* amorphous Ga-Zn-O with Ga:Zn = 2:1, O atom (bonded to 2 Ga and 1 Zn; 3.78 Å from the defect) at interstitial H (charge -1; as a hydroxyl; nearest metals Ga at 2.5 Å, Zn at 2.5 Å, Ga at 2.5 Å, Ga at 2.7 Å and Ga at 2.8 Å): r²SCAN (remark: not checked against measurements; a learned potential made the glass; metals trap two of the electrons; without the cell's charged background, about 0.2 eV higher per unit of positive charge; with the core hole its sign may differ) initial-state O 1s binding-energy shift (relative to its element's mean in the defect-free film) -0.11 eV, initial-state O 1s binding-energy shift (relative to the same atom without the defect) -0.23 eV
* interstitial H near the interface of amorphous HfO2 on amorphous In2O3, 2.1 Å into the amorphous HfO2 from interface 1, bonded to 1 O at charge +1, bonded to 2 Hf + 1 In at charge -1: HSE06 (remark: one site in one model; shallow levels aren't counted) stable charge across the gap of amorphous In2O3 1 e
* interstitial-type H defect near the interface of an orthorhombic Hf$_{0.5}$Zr$_{0.5}$O$_{2}$(100) layer on non-crystalline SiO$_{2}$, on the a-SiO$_{2}$ side, 1.8 Å from interface 1, bonds: 1 O at charge +1, 1 Si at charge -1: HISS (remark: one site in one model; the H stays a proton, with its electrons on the stack's own atoms; the same calculation in HSE06 missed its lab check) effective correlation energy U (charge 0) -2.77 eV
* pristine Rh(111), Cl atom (in Cl4Ta; bonded to Ta) of the adsorbed product of the step TaCl5 → TaCl4* + Cl*, coverage = 1.01/nm2: r2SCAN ΔSCF on r2SCAN+rVV10 geometries (remark: not checked against measurements; the product may have lower forms) core-level Cl 2p3/2 binding-energy shift (relative to Cl bonded to Ta in gaseous TaCl5, a mean over 5 such atoms, after adding the adsorbate-free surface's work function) -2.46 eV, initial-state part of the Cl 2p3/2 shift (relative to Cl bonded to Ta in gaseous TaCl5, a mean over 5 such atoms, after adding the adsorbate-free surface's work function) -0.47 eV, final-state (screening) part of the Cl 2p3/2 shift (relative to Cl bonded to Ta in gaseous TaCl5, a mean over 5 such atoms, after adding the adsorbate-free surface's work function) -1.99 eV
* decomposition of surface-bound SiH(CH$_{3}$)$_{3}$ to surface-bound Si(CH$_{3}$)$_{3}$ and H on Mo(110) with 5.3 coadsorbed Br atoms per nm², in-plane cell area 1.12 nm²: rev-vdW-DF2 (remark: this method missed its lab check on clean surfaces' barriers; the layer rearranges into a higher form than its reference, and a lower one may exist) activation barrier from the adsorbed reactant 0.16 eV
* interstitial H in amorphous In-Sn oxide (In:Sn = 9:1), mean over sites: HISS + transition-state theory with r2SCAN prefactors (remark: a learned potential made the glass; not checked against measurements; in r2SCAN it would probably ionise first at some sites; a larger cell would probably lower r2SCAN's barrier at some sites) log10 of the lowest-barrier hop's rate per second (charge -1, H moves among the metals, at 100 °C) 2.5, log10 of the lowest-barrier hop's rate per second (charge -1, H moves among the metals, at 250 °C) 5.5, log10 of the lowest-barrier hop's rate per second (charge -1, H moves among the metals, at 400 °C) 7.1
* zinc-blende GaSb [F-43m], vacancy of Sb next to interstitial H, charge 0, atom: Ga with 3 Sb at 2.61 Å, 3.1 Å from the defect: r²SCAN Bader charge of Ga (ground state) 0.31 e, change in the Bader charge of Ga (from the perfect crystal) 0.00 e
* amorphous In-Ga-Zn-O (In:Ga:Zn = 2:1:1), O atom (bonded to 2 In, 1 Ga and 1 Zn; 2.74 Å from the defect) at an O vacancy with one H 2.9 Å away (charge -1; as H on metal; the missing O was bonded to 2 In, 1 Ga and 1 Zn; the metals nearest to the vacant site are Ga at 1.6 Å, In at 1.9 Å, Zn at 2.3 Å, In at 2.3 Å and Zn at 3.0 Å): r²SCAN (remark: such values missed their lab check; a learned potential made the glass; it may ionize in a larger cell; metals trap two of the electrons, and in HSE06 such forms are almost never as stable as charge +1) quadrupole coupling C_Q of ¹⁷O -3.22 MHz, field-gradient asymmetry η 0.26
* elementary step O$_{3}$* → O$_{2}$* + O* on C$_{2}$H$_{5}$-covered Ru(0001) with 2.9 preadsorbed C$_{2}$H$_{5}$ per nm², in-plane cell area 1.02 nm²: RPBE//rev-vdW-DF2 (remark: an adsorbed state may be short-lived; it may split as it lands; the layer rearranges into a higher form than its reference, and a lower one may exist; the search may have missed a lower arrangement of the layer; no saddle, as the path falls straight to the products; a reactant or product has no intact minimum) energy of the proposed path's top above the separately adsorbed products 3.20 eV
* bare Ir(111) surface, band of the symmetric C-H stretch of CH3 bonded to Ir (one mode per cell) at the reacting site after the step GaMe3 → GaMe2* + Me*, in-plane cell area of 1.0 nm²: r2SCAN+rVV10 (remark: not checked against measurements; the product may have lower forms) infrared intensity (per cell, field normal to the surface) 3.5 km/mol
* bare (0001) face of beta-Si$_{3}$N$_{4}$, C atom (in C5H5; bonded to H and 2 C, and to Si of the surface) of reacted MgCp2 (split into C5H5Mg (on N and Si) and C5H5 (on Si)), coverage = 0.67/nm2: r2SCAN on r2SCAN+rVV10 geometries (remark: the surface is metastable, as it has a lower form; other products may be lower) Bader charge of C (ground state) -0.72 e, Bader charge of C (with the core hole, counting its charge) -1.42 e, adsorbate's gain of Bader electrons with the core hole (which overstates the charge transfer) 0.26
* Sn interface diffusion at the Cu(111) ∥ α-Al$_{2}$O$_{3}$(0001) CSL interface (Al-terminated), surface cell ratio 13:4, misorientation 13.9°, ε1 = -4.2% and ε2 = -4.2% in Al$_{2}$O$_{3}$: RPBE (remark: the same calculation in r2SCAN missed its lab check; an idealized interface; metastable, as the host can rebuild around the defect; may depend on the cell's width; the cell's two interfaces act on each other across the thin layer) migration barrier of the Sn interstitial or interstitialcy (along [-101]) 1.46 eV, migration barrier of the Sn interstitial or interstitialcy (along [1-21]) 1.46 eV
* baddeleyite-type HfO$_{2}$, (Ba$_\text{Hf}$–Ti$_\text{Hf}$) defect complex, charge -1, spin 1/2, about C1 symmetry, nucleus: Ba with 8 O at 2.37 to 3.14 Å, part of the defect, 4.39 Å from the atom with the most spin: DD-PBE0 on HSE06 geometries (remark: this charge is never the stable one; the isotropic part lacks core polarization) isotropic ¹³⁷Ba hyperfine coupling a 49.7 MHz, axial ¹³⁷Ba hyperfine coupling b (A∥ = a + 2b) 14.9 MHz
* 4H-SiC, (P$_\text{C}$–Ti$_\text{Si}$) defect complex, 4H polytype, charge 0, spin 1/2, on the quasi-cubic site of C and the quasi-cubic site of Si, about Cs symmetry, nucleus: Ti with 4 C at 1.97 to 2.40 Å, 1 P at 2.36 Å and 1 Si at 2.63 Å, part of the defect and with the most spin: HSE06 (remark: transition-metal guests' couplings missed their lab check; not fully relaxed; much of the isotropic part may be the PAW potential's error; the orbital term is left out, and may be large) isotropic ⁴⁷Ti hyperfine coupling a 29.3 MHz
* diamond (C), point defect Ag$_\text{C}$, charge state +1, S = 1, approximately C_3v symmetry: r2SCAN on HSE06 geometries net spin on all the Ag atoms 0.30 electrons, net spin on all the C atoms 1.70 electrons
* amorphous In-Zn-O with In:Zn = 1:2, O atom (bonded to 2 In and 2 Zn at 1.94 to 2.34 Å), quenched structure 6, no defects: HSE06 on r2SCAN geometries (remark: such values missed their lab check; a learned potential made the glass) quadrupole coupling C_Q of ¹⁷O -2.19 MHz
* surface reaction ZrBr$_{4}$* + SiCl$_{3}$* → ZrBr$_{3}$* + SiBrCl$_{3}$* on an Si-terminated (021) slab of ZrSi$_{2}$ (axes c < a < b): harmonic transition-state theory on RPBE//rev-vdW-DF2 (remark: close to its periodic image, so may depend on the cell's size; only an estimate, as no saddle converged; further bonds break past the saddle) log10 of the forward rate constant in s⁻¹ (200 °C, per site at unit coverages) -4.6, log10 of the forward rate constant in s⁻¹ (300 °C, per site at unit coverages) -1.6, log10 of the forward rate constant in s⁻¹ (400 °C, per site at unit coverages) 0.5, log10 of the backward rate constant in s⁻¹ (300 °C, per site at unit coverages) 2.6
* cubic Au [Fm$\bar{3}$m, #225], bound vacancy–carbon pair, carbon uptake from CH$_{4}$ with H$_{2}$ evolution, at a site bordered by 5 Au, counting the cost of creating the vacancy: PBEsol on rescaled r2SCAN geometries (remark: not checked against measurements) solution energy (without zero-point energy) 5.82 eV, solution energy (with zero-point energy from r2SCAN) 5.25 eV
* fluorinated bixbyite Y2O3(111), with 3.1 bridging F per nm², surface F atom (bonded to 3 Y; 0.3 Å above the adsorbate-free surface's top heavy atom) beside reacted SiMe3Cl (split into C3H9Si (on O) and Cl (on Y)), coverage 0.52 per nm²: r2SCAN ΔSCF on r2SCAN+rVV10 geometries (remark: its lab check passed, but had no case like this; other products may be lower) core-level F 1s binding energy (from the vacuum level of the adsorbate-free surface, calibrated to one measured line) 688.27 eV
* low-density non-crystalline InGaZnO$_{4}$ (mass density 5.53 g/cm³), O atom (neighbours Zn at 1.91 Å (which has 5 O), Zn at 1.95 Å (5 O), In at 2.19 Å (6 O), In at 2.49 Å (5 O)), undefected host, quenched structure no. 7, broadening width 1 eV, energies corrected to reproduce the experimental peak in ZnO: r2SCAN with half a core hole (remark: such values missed their lab check; a learned potential made the glass) onset of the O K-edge absorption (where the cross-section reaches 0.25 Mb) 531.38 eV, centroid of the O K-edge absorption (over 528 to 548 eV) 538.65 eV, peak energy of the O K-edge absorption (1st of 4 peaks) 534.4 eV, peak energy of the O K-edge absorption (2nd of 4 peaks) 538.4 eV, peak energy of the O K-edge absorption (3rd of 4 peaks) 541.5 eV, peak energy of the O K-edge absorption (4th of 4 peaks) 547.2 eV
* third transition state in the aqueous cleavage of the Si-O bond of Si(OH)3-OH by water (helped by H2PO4⁻), 3 further explicit waters, etchant at 1 mol/L, associative path; at this point: Si-O breaks: B3LYP-D4/C-PCM Si-O distance (bond to the leaving group) 2.308 Å, magnitude of the imaginary frequency 151 cm-1
* a shorted capacitor of wurtzite Al0.67Sc0.33N (0001) between Pt(111) electrodes, 8 cation planes thick, ordered alloy with zigzag chains of the rarer cation, fcc Pt strained to fit the film, abrupt single-domain model, with Ru in place of the metal of the electrode's first plane at its top interface, polarized toward the top interface: LDA on r2SCAN+rVV10 geometries (remark: not checked against measurements) out-of-plane electric field in the film (negative if it opposes the polarization) 0.0 MV/cm
* Ir atom dissolved interstitially in amorphous ZrSiO$_{4}$, q = 0 e, averaged over the simulation cells: r²SCAN (remark: a learned potential made the glass) Bader charge of Ir (at the start of migration) 0.19 e, net spin moment (at the start of migration) 1 μB, distance from Ir to its nearest atom (at the start of migration) 1.99 Å, strain energy of the glass (at the start of migration) 1.86 eV
* GaN, (P$_\text{N}$–V$_\text{N}$) defect complex, charge -1, Cs symmetry, local vibrational mode: the 3rd highest of 3, in a phonon gap: r²SCAN share of the mode's kinetic energy (on the defect's P) 0.74, share of the mode's kinetic energy (on a Ga 2.24 Å from the defect's P, the higher in share of 2 such) 0.11, share of the mode's kinetic energy (on a Ga 2.29 Å from the defect's P) 0.08, share of the mode's kinetic energy (on a Ga 2.24 Å from the defect's P, the lower in share of 2 such) 0.03, angle of the motion from the c axis (for the defect's P) 34 degrees
* polar orthorhombic (Pca21) HfO2 with Sr on 3.12% of the cation sites and compensating vacancies on 1.56% of the O sites, (001) film at +2% biaxial strain, one quasi-random Hf31SrO63 cell, lowest unconstrained path found for polarization reversal in 32 formula units: HSE06 on r2SCAN+rVV10 geometries (remark: not checked against measurements; the path passes a structure below both polar states; its saddle is one of uniform reversal) switching barrier 13.4 meV per formula unit
* 180-degree domain wall lying in (100) in ferroelectric Pca21 Hf$_{0.5}$Zr$_{0.5}$O$_{2}$, with the tetragonal pattern kept and the polar layers shifted by half a cell, cations ordered in planes that alternate along a: r²SCAN (remark: not checked against measurements; the cell's two walls may interact; the functionals may have ended in unlike forms of the wall) wall energy 375.5 mJ/m²
* amorphous In-Ga-Zn oxide (In:Ga:Zn = 1:1:2), defect-free: HSE06 on r2SCAN geometries (remark: such values missed their lab check; a learned potential made the glass) mean size of the quadrupole coupling C_Q of ⁶⁷Zn (highest of 8 quenched samples) 25.3 MHz, scatter (1σ) of the mean size of the quadrupole coupling C_Q of ⁶⁷Zn (over 8 quenched samples) 1.4 MHz, mean size of the quadrupole coupling C_Q of ⁷¹Ga (mean over 8 quenched samples) 16.0 MHz, mean size of the quadrupole coupling C_Q of ⁷¹Ga (lowest of 8 quenched samples) 14.0 MHz, mean size of the quadrupole coupling C_Q of ⁷¹Ga (highest of 8 quenched samples) 17.6 MHz, scatter (1σ) of the mean size of the quadrupole coupling C_Q of ⁷¹Ga (over 8 quenched samples) 1.3 MHz
* m-ZrO$_{2}$, (Si$_\text{Zr}$–Si$_\text{Zr}$) defect complex, charge +1, spin 1/2, about C1 symmetry, nucleus: Zr with 7 O at 2.04 to 2.37 Å, 2.16 Å from the atom with the most spin: PBEsol on HSE06 geometries (remark: the isotropic part is numerically unsure by about 3 MHz; the isotropic part lacks core polarization) isotropic ⁹¹Zr hyperfine coupling a 7.54 MHz
* missing O atom with N added, near the boundary of amorphous HfO$_{2}$ on amorphous SiO$_{2}$ (model 2), z = 1.0 Å into amorphous HfO$_{2}$, with z = 0 at interface 1: HSE06 (remark: one site in one model; a lower structure may be missing; not checked against measurements) passivation reaction energy (negative if exothermic) exchanging atoms with N2 molecules (Fermi level at mid-gap of amorphous HfO2) 0.37 eV, passivation reaction energy (negative if exothermic) from NH3, releasing 3/2 H2 (Fermi level at mid-gap of amorphous HfO2) 1.48 eV
* gas-phase dissociation Mg(SiMe3)Cl → Mg(SiMe3) + Cl: PBE0-D3(BJ)//ωB97X-D3(BJ) (remark: not checked against measurements) bond dissociation energy at 0 K 4.75 eV
* wurtzite AlN(0001) film sandwiched between Ti-terminated TiN(111) electrodes under short-circuit conditions, 8 cation planes thick, rock-salt TiN strained to fit the film, abrupt single-domain model, with 1 N added for each outermost cation at its top interface, polarized away from the top interface, planes counted from the interface that the polarization points away from: r2SCAN+rVV10 (remark: not checked against measurements; an electrode reconstructed) mean cation Bader charge in cation plane 7 2.39 e, mean cation Bader charge in cation plane 8 1.48 e
* regular Si-Si bond plus N near the Si$_{4}$O$_{5}$N$_{2}$-on-Si(001) interface, z = 0.1 Å into amorphous Si$_{4}$O$_{5}$N$_{2}$, with z = 0 at interface 2: TASK (remark: one site in one model; one charge is only metastable; the defect moves or rebonds away from this site; the same calculation in HSE06 missed its lab check) transition level above valence band of Si (+1/0) -0.08 eV